DFT results

InGe2As (space group I-42d), (111) surface | DFT (r2SCAN) | E_surf: 0.64 J/m2